At the DFT-HSE06 level, C on O's site next to a vacancy of O in monoclinic ZrO2 in P21/c (charge -1, spin 1/2, on the O site with 4 Zr at a mean 2.21 Å and the O site with 3 Zr at a mean 2.09 Å, about C1 symmetry, nucleus: Zr with 5 O at 2.11 to 2.20 Å and 1 C at 2.12 Å, 4.15 Å from the atom with the most spin) (remark: hardly checked against measurements for such a metal; much of the isotropic part may be the PAW potential's error; the isotropic part is numerically unsure by about 3 MHz; the orbital term is left out, and may be large; the isotropic part lacks core polarization) shows an a<sub>iso</sub>(⁹¹Zr) of -6.18 MHz.